Calculated properties

HSE06 run on LuGe (Cmcm) finished: density of states within about 0.2 eV of the Fermi level = 0.358 states/eV per atom, mean Fermi velocity = 6.342 10⁵ m/s, shear modulus (Hill average) = 58.76 GPa, Young's modulus (Hill average) = 144.0 GPa, Poisson's ratio (Hill average) = 0.226, longitudinal speed of sound in a polycrystal = 4.143 km/s
LDA run on Na₂AgAuSe₂ (P6̄m2) finished: density of states within about 0.2 eV of the Fermi level = 0.038 states/eV per atom
HSE06 run on MnCoNi₂Al₄ (P4/mmm) finished: density of states within about 0.2 eV of the Fermi level = 0.280 states/eV per atom
v2-sregTM run on YIr₂B₂ (Fddd) finished: density of states within about 0.2 eV of the Fermi level = 0.465 states/eV per atom
vdW-DF2 run on MnRh₂Al (P4/mmm) finished: density of states within about 0.2 eV of the Fermi level = 0.469 states/eV per atom, mean Fermi velocity = 3.126 10⁵ m/s, spin polarisation near the Fermi level = 65.50 %, largest spin moment on one atom = 3.376 μB
LAK run on MoAg₄ (I4/m) finished: density of states within about 0.2 eV of the Fermi level = 0.398 states/eV per atom, spin polarisation near the Fermi level = -5.21 %, largest spin moment on one atom = 3.010 μB
LDA run on δ-TaN (Fm-3m) finished: density of states within about 0.2 eV of the Fermi level = 0.403 states/eV per atom
r2SCAN run on W₈Pt (I4/mmm) finished: density of states within about 0.2 eV of the Fermi level = 0.722 states/eV per atom, shear modulus (Hill average) = 115.3 GPa, Young's modulus (Hill average) = 307.7 GPa, elastic constant C11 = 439.8 GPa, elastic constant C12 = 248.2 GPa, elastic constant C13 = 234.8 GPa
PBEsol run on Sc₂AlSe (R3m), cell parameters taken from Sc₂InSe finished: density of states within about 0.2 eV of the Fermi level = 0.685 states/eV per atom, mean Fermi velocity = 3.119 10⁵ m/s
TPSS run on Ag₃Au₃Sn₂ (R3m), cell parameters taken from Ag₃Cu₃Sn₂ finished: density of states within about 0.2 eV of the Fermi level = 0.243 states/eV per atom
r2SCAN run on RuPd₃Ge₄ (Pm), +3% (001) biaxial strain, out-of-plane dimension fixed finished: density of states within about 0.2 eV of the Fermi level = 0.390 states/eV per atom, energy relative to the unstrained cell = 26.28 meV/atom, mean in-plane stress, positive in tension = 8.441 GPa
r2SCAN run on Fe3Co3Ni2 (P4mm), on the lattice of Fe3Co3Pt2 finished: density of states within about 0.2 eV of the Fermi level = 0.649 states/eV per atom, spin polarisation near the Fermi level = -58.49 %, largest spin moment on one atom = 3.295 μB